Simulation summary

orthorhombic cadmium aluminate (Imma) | r2SCAN+rVV10 | volume 10.5 Å³/atom
tetragonal Ta8SeS3 (I4mm) | BEEF-vdW | density of states within about 0.4 eV of the Fermi level 0.588 states/eV per atom
triclinic C16H10ZnN4O2 (P-1), external pressure of 1 GPa | r2SCAN+D3(BJ) | longest distance from C to its first shell of neighbours 1.436 Å | change in volume -5.333 %
monoclinic Sn2SeTe (Cm) | r2SCAN+rVV10 | lattice constant a 11.97 Å | lattice constant b 4.323 Å | lattice constant c 4.638 Å | density 6.144 g/cm³ | mean distance to the nearest neighbour 2.801 Å | β of the conventional cell 91.72 °